First-principles data

crystal, symmetry, functional, result
C10H6N6O3, P-1, r²SCAN+rVV10, first-order pressure coefficient of the electronic gap -111 meV/GPa; calculated hydrostatic deformation potential of the gap (dE_g/dlnV) 1.38 eV; calculated volume deformation potential of the minimum direct band gap 1.10 eV; bulk modulus 12.5 GPa
C₉H₁₉ClN₂O₂S₂Si, No. 7, r²SCAN+rVV10, "occupation n_2p per C atom 2.9; carbon 2p band centre (filled states only, valence band top at zero) -5.41 eV; occupation n_2p per O atom 4.6; oxygen 2p band centre (filled states only, valence band top at zero) -5.05 eV; occupation n_3p per S atom 4.3; sulfur 3p band centre (filled states only, valence band top at zero) -1.93 eV"
SrCa₂Cu₂Ge₂, No. 166, r2SCAN meta-GGA, "unscreened plasma frequency 2.04 eV; vF,rms 3.43 ×10⁵ m/s; product of electrical resistivity ρ and carrier mean free path λ 44.3 ×10⁻¹⁶ Ω m²; ωp,min 1.76 eV; maximum Drude plasma frequency 2.17 eV; product of resistivity and electron mean free path along the most favourable axis 39.3 ×10⁻¹⁶ Ω m²"
NaYTe₄O₁₀, No. 133, r2SCAN meta-GGA, "bandgap (r2SCAN, SOC not included) 3.74 eV"